{"compound": "LaLiO2 (lanthanum lithium oxide)", "space_group": "R-3m, no. 166", "method": "PBEsol", "volume [Å³ per atom]": 18}